Calculations on one Kr atom in amorphous ZrSiO4 (at one cell's bottleneck, in a ring of 2 Zr, 4 Si and 6 O atoms, centred 1.66 Å from the nearest atom of the undisturbed glass, closest contact Kr to O 2.57 Å) with rev-vdW-DF2 on r2SCAN+rVV10 geometries (remark: not checked against measurements; a learned potential made the glass; bonds of the glass change) yield a gas permeation barrier, taken as the maximum insertion energy along the easiest path through the glass with respect to the free gas of 4.13 eV and a diffusion energy barrier ΔE<sub>diff</sub> (top of the easiest pathway through the glass, with the lowest-energy site as zero) of 3.15 eV.